Calculated properties

N₃YZr₂ (space group P3̄m1, no. 164) (spin-orbit: if heavy) was studied in r2SCAN, where its r2SCAN logarithmically averaged phonon energy ħω_log, with the spin-orbit coupling correction if any equals 32.4 meV, its defect-free London length λL calculated with r2SCAN, including the spin-orbit correction if any equals 41 nm, its r2SCAN superconducting coherence length in the clean limit, including any spin-orbit correction equals 116 nm, its relative spread of the superconducting gap over the Fermi surface (r2SCAN, with any SOC correction) equals 46 %, its product λ⟨ω²⟩ of EPC constant and mean square phonon frequency in r2SCAN, with any SOC correction equals 1007 meV² and its clean-limit depairing current density equals 53 MA/cm².